Formula; System; Functional; Remark; Bond cleavage energy at 0 K [eV]
gas-phase dissociation TeMeCl → TeMe + Cl; -; ωB97M-V//ωB97X-D3(BJ); not checked against measurements; 2.60
gas-phase dissociation InMe2(Me-amd) → InMe(Me-amd) + CH3; Me-amd: N,N'-dimethylacetamidinato; ωB97M-V//ωB97X-D3(BJ); not checked against measurements; 2.82
SOI₂ + O channel of gas-phase SO₂I₂ dissociation; -; PBE0-D3(BJ)//ωB97X-D3(BJ); not checked against measurements; 3.96
gas-phase dissociation GaMe(NMe2)2 → Ga(NMe2)2 + CH3; -; ωB97M-V//ωB97X-D3(BJ); not checked against measurements; 3.31
gas-phase dissociation PhCF3 → C7H4F3 (SMILES FC(F)(F)c1[c]cccc1) + H; parent molecule: trifluoromethylbenzene; B2GP-PLYP-D3(BJ)//ωB97X-D3(BJ); not checked against measurements; 4.84
SF₂ + Br channel of gas-phase SF₂Br dissociation; -; PBE0-D3(BJ)//ωB97X-D3(BJ); not checked against measurements; 0.82
bond scission in a free MoCl(CO)₃ molecule to form MoCl(CO)₂ and CO; -; PBE0-D3(BJ)//ωB97X-D3(BJ); "not checked against measurements; a ground state's spin is unsure"; 2.00
CHF₂CF + H channel of gas-phase CHF₂CHF dissociation; parent molecule: 1,2,2-trifluoroethyl radical; PBE0-D3(BJ)//ωB97X-D3(BJ); not checked against measurements; 4.26
the gas-phase dissociation GeHCl2 → GeHCl + Cl; -; r²SCAN-D4//ωB97X-D3(BJ); not checked against measurements; 2.81
GeH(OH₂) + H channel of gas-phase GeH₂(OH₂) dissociation; -; CCSD(T)//ωB97X-D3(BJ); not checked against measurements; 3.00
gas-phase dissociation Ta(NtBu)(NEt2) → Ta(NtBu) + NEt2; -; PBE0-D3(BJ)//ωB97X-D3(BJ); not checked against measurements; 3.69
IrCl₂ + H channel of gas-phase IrHCl₂ dissociation; -; ωB97M-V//ωB97X-D3(BJ); not checked against measurements; 2.61
SiH(NiPr₂) + H channel of gas-phase SiH₂(NiPr₂) dissociation; -; r²SCAN-D4//ωB97X-D3(BJ); not checked against measurements; 2.34
gas-phase dissociation Ta(O)Me → TaMe + O; -; r²SCAN-D4//ωB97X-D3(BJ); not checked against measurements; 8.39
the gas-phase dissociation W(OMe)4 → W(OMe)3 + OCH3; -; r²SCAN-D4//ωB97X-D3(BJ); not checked against measurements; 4.14
gas-phase dissociation GaCl2(NEtMe) → GaCl2 + NEtMe; -; ωB97M-V//ωB97X-D3(BJ); not checked against measurements; 3.10